DFT results

## Cu3AsS4 (P-43m)
r2SCAN results
lattice constant a: 5.259 Å
density: 4.496 g/cm³
mean distance to the nearest neighbour: 2.274 Å
shortest distance from As to its first shell of neighbours: 2.298 Å
longest distance from As to its first shell of neighbours: 2.298 Å
experimental value: Cu3AsS4 (enargite, Pmn21): density = 4.4 g/cm³ (mineral, specific gravity)

## NiBi2 (C2/m), uniaxial strain ε = +2.4% along [001]
r2SCAN results
lattice constant a: 12.96 Å
lattice constant b: 4.033 Å
lattice constant c: 5.695 Å
density: 10.81 g/cm³
mean distance to the nearest neighbour: 2.673 Å
shortest distance from Bi to its first shell of neighbours: 2.702 Å

## TlScF6 (R-3), at 5 gigapascals
HSE06 results
lattice constant a: 5.018 Å
lattice constant c: 14.83 Å
density: 5.598 g/cm³
mean distance to the nearest neighbour: 2.019 Å
shortest distance from Sc to its first shell of neighbours: 2.002 Å
longest distance from Sc to its first shell of neighbours: 2.002 Å

## RbMg4P2As (P4/mmm)
HSE06 results
lattice constant a: 4.392 Å
lattice constant c: 10.45 Å
density: 2.632 g/cm³
mean distance to the nearest neighbour: 2.724 Å
shortest distance from As to its first shell of neighbours: 2.771 Å
longest distance from As to its first shell of neighbours: 2.771 Å

## ordered PdNiGe0.5Si0.5 (P4mm)
r2SCAN results
lattice constant a: 3.570 Å
lattice constant c: 6.135 Å
density: 9.150 g/cm³
mean distance to the nearest neighbour: 2.341 Å
mean distance from Pd to its 13 nearest neighbours: 2.807 Å

## Pt5In (P-62m), +0.8% biaxial strain in the (0001) plane
r2SCAN results
lattice constant a: 4.916 Å
lattice constant c: 4.607 Å
density: 18.77 g/cm³
mean distance to the nearest neighbour: 2.804 Å
shortest distance from Pt to its first shell of neighbours: 2.788 Å
longest distance from Pt to its first shell of neighbours: 2.943 Å

## SrMg2H6 (P-31m), under biaxial strain of -2.25% in the (11-20) plane
HSE06 results
lattice constant a: 5.074 Å
lattice constant c: 5.014 Å
density: 2.074 g/cm³
mean distance to the nearest neighbour: 1.978 Å
shortest distance from Sr to its first shell of neighbours: 2.391 Å
longest distance from Sr to its first shell of neighbours: 2.404 Å

## ordered Ga0.75Al0.25As (Pm)
r2SCAN results
lattice constant a: 6.588 Å
lattice constant b: 3.999 Å
lattice constant c: 6.921 Å
density: 4.880 g/cm³
mean distance to the nearest neighbour: 2.452 Å
β of the conventional cell: 90.02 °

## V2Ni (Fmmm), under biaxial strain of -1% in the (010) plane
r2SCAN results
lattice constant a: 3.205 Å
lattice constant b: 3.884 Å
lattice constant c: 11.59 Å
density: 7.391 g/cm³
mean distance to the nearest neighbour: 2.467 Å
shortest distance from V to its first shell of neighbours: 2.467 Å

## ordered Mo0.25W0.75 (Immm), under biaxial strain of -2% in the (010) plane
r2SCAN results
lattice constant a: 3.100 Å
lattice constant b: 4.547 Å
lattice constant c: 8.774 Å
density: 17.39 g/cm³
mean distance to the nearest neighbour: 2.685 Å
shortest distance from Mo to its first shell of neighbours: 2.683 Å

## Si3C (Pmn21), -1% biaxial strain in the (100) plane
PBEsol results
lattice constant a: 3.380 Å
lattice constant b: 5.711 Å
lattice constant c: 5.984 Å
density: 2.768 g/cm³
mean distance to the nearest neighbour: 1.913 Å
shortest distance from Si to its first shell of neighbours: 1.891 Å

## SrZn2F6 (C2/m)
r2SCAN results
lattice constant a: 10.19 Å
lattice constant b: 4.010 Å
lattice constant c: 7.388 Å
density: 4.191 g/cm³
mean distance to the nearest neighbour: 2.042 Å
β of the conventional cell: 119.2 °

## KPrS2 (R-3m)
PBEsol results
lattice constant a: 4.138 Å
lattice constant c: 21.68 Å
density: 3.782 g/cm³
mean distance to the nearest neighbour: 2.910 Å
mean distance from Pr to its 6 nearest neighbours: 2.814 Å
experimental value: a = 4.185, c = 21.75 Å (α-NaFeO2 type, X-ray diffraction)

## Co2MnNiB2 (Fmm2)
r2SCAN results
lattice constant a: 4.205 Å
lattice constant b: 7.227 Å
lattice constant c: 7.099 Å
density: 7.793 g/cm³
mean distance to the nearest neighbour: 2.133 Å
shortest distance from Ni to its first shell of neighbours: 2.154 Å

## RhPt5 (Cmmm), under biaxial strain of -1.5% in the (010) plane
r2SCAN results
lattice constant a: 3.855 Å
lattice constant b: 11.99 Å
lattice constant c: 3.860 Å
density: 20.07 g/cm³
mean distance to the nearest neighbour: 2.728 Å
shortest distance from Pt to its first shell of neighbours: 2.728 Å

## InAl2P2As (I-4m2), uniaxial strain ε = -1.2% along [110]
r2SCAN results
lattice constant a: 3.997 Å
lattice constant c: 17.14 Å
density: 3.709 g/cm³
mean distance to the nearest neighbour: 2.421 Å
shortest distance from Al to its first shell of neighbours: 2.385 Å
longest distance from Al to its first shell of neighbours: 2.453 Å

## ordered In0.4Al0.6As0.6P0.4 (Imm2), at 8 gigapascals
r2SCAN results
lattice constant a: 3.955 Å
lattice constant b: 3.955 Å
lattice constant c: 27.98 Å
density: 4.530 g/cm³
mean distance to the nearest neighbour: 2.397 Å
shortest distance from P to its first shell of neighbours: 2.343 Å

## Sn2Si3Ge3 (Pm)
r2SCAN results
lattice constant a: 6.763 Å
lattice constant b: 4.080 Å
lattice constant c: 7.081 Å
density: 4.586 g/cm³
mean distance to the nearest neighbour: 2.447 Å
β of the conventional cell: 90.01 °

## Zn4AsPN6 (Cm), under biaxial strain of -1% in the (010) plane
r2SCAN results
lattice constant a: 5.455 Å
lattice constant b: 9.526 Å
lattice constant c: 4.996 Å
density: 5.776 g/cm³
mean distance to the nearest neighbour: 1.789 Å
shortest distance from P to its first shell of neighbours: 1.617 Å

## Hf2WAl3 (R-3m), uniaxial strain ε = +3% along [0001]
r2SCAN results
lattice constant a: 5.220 Å
lattice constant c: 13.49 Å
density: 9.726 g/cm³
mean distance to the nearest neighbour: 2.775 Å
shortest distance from W to its first shell of neighbours: 2.707 Å
longest distance from W to its first shell of neighbours: 2.707 Å

## Cd3SSe2 (Cm)
PBEsol results
lattice constant a: 7.333 Å
lattice constant b: 4.243 Å
lattice constant c: 10.39 Å
density: 5.415 g/cm³
mean distance to the nearest neighbour: 2.576 Å
mean distance from Se to its 4 nearest neighbours: 2.621 Å

## YNi2GeAs (Fmm2)
PBEsol results
lattice constant a: 5.626 Å
lattice constant b: 5.630 Å
lattice constant c: 9.801 Å
density: 7.571 g/cm³
mean distance to the nearest neighbour: 2.471 Å
mean distance from As to its 5 nearest neighbours: 2.362 Å

## AgCuIn2Te4 (I-4), at 1 GPa
HSE06 results
lattice constant a: 6.328 Å
lattice constant c: 12.64 Å
density: 5.979 g/cm³
mean distance to the nearest neighbour: 2.670 Å
shortest distance from Te to its first shell of neighbours: 2.598 Å
longest distance from Te to its first shell of neighbours: 2.804 Å

## InGa5As6 (P31m), uniaxial strain ε = +3% along [11-20]
HSE06 results
lattice constant a: 7.036 Å
lattice constant c: 6.650 Å
density: 5.220 g/cm³
mean distance to the nearest neighbour: 2.480 Å
shortest distance from As to its first shell of neighbours: 2.451 Å
longest distance from As to its first shell of neighbours: 2.649 Å

## MoMn2Al (Fm-3m)
r2SCAN results
remark: doubtful
lattice constant a: 6.141 Å
density: 6.678 g/cm³
mean distance to the nearest neighbour: 2.659 Å
shortest distance from Mn to its first shell of neighbours: 2.659 Å
longest distance from Mn to its first shell of neighbours: 2.659 Å

## In5Ga2P3As4 (R3m)
r2SCAN results
lattice constant a: 4.167 Å
lattice constant c: 71.72 Å
density: 5.109 g/cm³
mean distance to the nearest neighbour: 2.518 Å

## RbSe (P-6m2)
r2SCAN results
lattice constant a: 5.490 Å
lattice constant c: 6.011 Å
density: 3.480 g/cm³
mean distance to the nearest neighbour: 2.976 Å

## HfSnO4 (I-4m2)
r2SCAN results
lattice constant a: 3.962 Å
lattice constant c: 10.62 Å
density: 7.199 g/cm³
mean distance to the nearest neighbour: 2.051 Å

## CuAl2-type FeGe2, at 9 gigapascals
r2SCAN results
lattice constant a: 5.777 Å
lattice constant c: 4.807 Å
density: 8.327 g/cm³
mean distance to the nearest neighbour: 2.464 Å
shortest distance from Ge to its first shell of neighbours: 2.494 Å
longest distance from Ge to its first shell of neighbours: 3.090 Å
experimental value: FeGe2 (CuAl2 type, I4/mcm) at ambient pressure: a = 5.909, c = 4.955 Å (neutron diffraction); FeGe2 (tetragonal, I4/mcm) at ambient pressure: density = 7.7 g/cm³

## ordered In0.5GaAl0.5O3 (R-3), under biaxial strain of -0.75% in the (0001) plane
r2SCAN results
lattice constant a: 5.123 Å
lattice constant c: 13.70 Å
density: 6.035 g/cm³
mean distance to the nearest neighbour: 1.919 Å
shortest distance from In to its first shell of neighbours: 2.153 Å
longest distance from In to its first shell of neighbours: 2.153 Å

## Al5PBi2Sb2 (R3m)
r2SCAN results
lattice constant a: 4.320 Å
lattice constant c: 53.02 Å
density: 4.810 g/cm³
mean distance to the nearest neighbour: 2.600 Å
shortest distance from Bi to its first shell of neighbours: 2.690 Å
longest distance from Bi to its first shell of neighbours: 2.739 Å

## ordered In0.2Al0.8N (R-3m)
r2SCAN results
lattice constant a: 2.941 Å
lattice constant c: 36.41 Å
density: 5.346 g/cm³
mean distance to the nearest neighbour: 2.064 Å
shortest distance from In to its first shell of neighbours: 2.252 Å
longest distance from In to its first shell of neighbours: 2.252 Å